Computed values

Compound; System; Method; Aluminum-27 nuclear quadrupole coupling eQV_zz/h [MHz]; Integrated spin magnetization in the atom's Voronoi volume [electrons]
aluminum nitride (AlN); lithium on the aluminum site (LiAl), charge 0, spin 1, about Cs symmetry, nucleus: Al with 4 N at 1.87 to 1.89 Å, 1.89 Å from the atom with the most spin; DD-PBE0 on HSE06 geometries; 3.96; -0.001